Task: estimate the hybrid DFT (HSE06) result for the Nb-Pt-Al compound NbPtAl₂ in P4/mmm, No. 123 (+0.75% uniaxial strain along [001]).
Answer: average DOS within approximately ±0.2 eV of the Fermi level 0.345 states/eV per atom and Fermi velocity averaged over the Fermi surface 5.397 10⁵ m/s

Task: estimate the mBEEF result for the Ca-Sc-Au-Pb compound CaScAu₂Pb₂ in P3̄m1, No. 164.
Answer: calculated E_gap 0.0 eV

Q: What does PBEsol+SOC give for the Co-Al compound Co₃Al in Fm3̄m, No. 225?
A: The average DOS within approximately ±0.2 eV of the Fermi level is 1.235 states/eV per atom, the largest atomic spin magnetic moment is 1.675 μ_B and the maximum on-site orbital magnetic moment (absolute value) is 0.097 μ_B.

Task: estimate the PBEsol+D3(BJ) result for Ba₂CuAuO₄ (barium copper gold oxide) in P4/mmm, No. 123 (-2% biaxial strain in the (100) plane).
Answer: calculated E_gap 0.0 eV

Task: estimate the DFT (r2SCAN) result for the Pt-Pd-Cu compound Pt₂Pd₃Cu in P4/mmm, No. 123.
Answer: atomic volume 14 A^3/atom

Task: estimate the PET-OMat-S (machine-learned potential) result for Mg4TeSe3 in Pm-3m (+1% biaxial strain in the (111) plane).
Answer: strain energy per atom 1.642 meV per atom and average in-plane normal stress (+ tensile, − compressive) 1.148 GPa

Q: What does DFT (PBEsol) give for In2AlPSb2 in I-4m2 (remark: without LO-TO splitting)?
A: The ω_max(Γ) is 326 1/cm.

Task: estimate the r2SCAN+D3(BJ) result for NbPt in Pmma.
Answer: atomic volume 16 A^3/atom

Q: What does PET-MAD-S 1.6 (machine-learned potential) give for Al₂PAsO₈ in Cmmm, No. 65 (+3.6% shear strain between [001] and [100])?
A: The softest optical mode frequency at q = 0 (negative if unstable) is 193.0 1/cm.

Q: What does Stillinger-Weber (force field) give for ordered Hg₀.₇₅Zn₀.₂₅S₀.₅Te₀.₅ in Amm2, No. 38?
A: The modulus of rigidity (Hill average) is 19.24 GPa, the Hill Young's modulus EH is 52.16 GPa, the maximum zone-centre vibrational frequency of the computational cell is 404.9 1/cm, the ν (Hill average) is 0.355, the longitudinal wave speed cL in a polycrystal is 3.402 km s⁻¹ and the vt (polycrystal) is 1.612 km s⁻¹.

Q: What does v2-sregTM give for GaSe in P63/mmc?
A: The calculated E_gap is 0.0 eV.
In the lab, GaSe (layered) shows a band gap of 2.05 eV (300 K, direct).

Task: estimate the ωB97X result for LaBaNO in R3m, No. 160 (+0.5% biaxial strain in the (10-10) plane).
Answer: atomic volume 20 A^3/atom